Simulation summary

SiH$_3$SiH$_2$SiH$_2$* → SiH$_2$SiH$_2$* + SiH$_3$* on TiSi(210) (Si-term., b < c < a) by harmonic transition-state theory on r²SCAN+rVV10//rev-vdW-DF2 (remark: the same calculation in rev-vdW-DF2 missed its lab check on barriers) -> log10 of the backward rate constant in site⁻¹ s⁻¹ at 300 °C and unit coverages 4.0
the reaction Ti(C2H5)Br3* + H* → TiBr3* + C2H6* on Al-terminated Al3Ti(110) by harmonic transition-state theory on r²SCAN+rVV10//rev-vdW-DF2 (remark: the same calculation in rev-vdW-DF2 missed its lab check on barriers; may include the slab's own magnetism; the program warned about an electronic state) -> log10 of the backward rate constant in site⁻¹ s⁻¹ at 300 °C and unit coverages 0.5
the reaction HCl* + O* → OH* + Cl* on Mo(321) by harmonic transition-state theory on optB88-vdW//rev-vdW-DF2 (remark: the same calculation in rev-vdW-DF2 missed its lab check on barriers; no saddle was found on the path) -> log10 of the backward rate constant in site⁻¹ s⁻¹ at 300 °C and unit coverages -3.4
SiHI$_3$(ads) → SiI$_3$(ads) + H(ads) on Si-terminated NbSi$_2$(10$\bar{1}$2) by harmonic transition-state theory on rev-vdW-DF2 (remark: this method missed its lab check on barriers; the path may rise further; only an estimate, as no saddle converged) -> log10 of the backward rate constant in site⁻¹ s⁻¹ at 300 °C and unit coverages 6.6, reactive sticking coefficient at 300 °C (log10) 0.0
the reaction SiHCl3* → SiCl3* + H* on Si-terminated C54-TiSi2(111) precovered with 8.8 Si per nm², 1.36 nm² cell by harmonic transition-state theory on RPBE//rev-vdW-DF2 -> log10 of the backward rate constant in site⁻¹ s⁻¹ at 300 °C and unit coverages -1.4, reactive sticking coefficient at 300 °C (log10) -16.0
the reaction SiI3OC(CH3)(CHC(CH3)(O))* → acac* + SiI3* on Si-terminated CoSi2(111), acac: acetylacetonate by harmonic transition-state theory on optB88-vdW//rev-vdW-DF2 (remark: the same calculation in rev-vdW-DF2 missed its lab check on barriers; only an estimate, as no saddle converged) -> log10 of the backward rate constant in site⁻¹ s⁻¹ at 300 °C and unit coverages -0.1, reactive sticking coefficient at 300 °C (log10) -0.2
the reaction AlH2I* → AlHI* + H* on Al-terminated γ-TiAl(110) by harmonic transition-state theory on RPBE//rev-vdW-DF2 -> log10 of the backward rate constant in site⁻¹ s⁻¹ at 300 °C and unit coverages 9.0, reactive sticking coefficient at 300 °C (log10) 0.0
reaction Ru(C2H5)Cp(CO)2* + O* → Ru(cyclo[CCHCHCHCH])(C2H5)(CO)2* + OH* on Ru(0001) by harmonic transition-state theory on rev-vdW-DF2 (remark: this method missed its lab check on barriers; a ligand is bound by another atom than usual) -> log10 of the backward rate constant in site⁻¹ s⁻¹ at 300 °C and unit coverages -5.2
breakdown of CH$_3$N(C)CHC already adsorbed on Al/Co-terminated CoAl(110) into CH$_3$NC* and CHC* by harmonic transition-state theory on RPBE//rev-vdW-DF2 (remark: a much lower path may exist) -> log10 of the backward rate constant in site⁻¹ s⁻¹ at 300 °C and unit coverages 3.1
elementary step Al(CH$_3$CH(CH$_2$)CH$_3$)2* + CuCl* → Al(CH$_3$CH(CH$_2$)CH$_3$)2Cl* + Cu* on the Al termination of θ-CuAl$_2$(001) by harmonic transition-state theory on r²SCAN+rVV10//rev-vdW-DF2 (remark: the same calculation in rev-vdW-DF2 missed its lab check on barriers; the surface itself rearranges; the saddle has no imaginary mode on a rigid slab) -> log10 of the backward rate constant in site⁻¹ s⁻¹ at 300 °C and unit coverages 5.2
NH$_3$* + I* → NH$_2$* + HI* on the Mo/N-terminated β-Mo$_2$N(001) surface by harmonic transition-state theory on r²SCAN+rVV10//rev-vdW-DF2 (remark: the same calculation in rev-vdW-DF2 missed its lab check on barriers) -> log10 of the backward rate constant in site⁻¹ s⁻¹ at 300 °C and unit coverages 10.6
O$_2$* → 2 O* on O-precovered Rh(111) (9.9 O/nm²), A = 1.01 nm² by harmonic transition-state theory on RPBE//rev-vdW-DF2 (remark: the layer rearranges into a higher form than its reference, and a lower one may exist; the search may have missed a lower arrangement of the layer) -> log10 of the backward rate constant in site⁻¹ s⁻¹ at 300 °C and unit coverages -0.2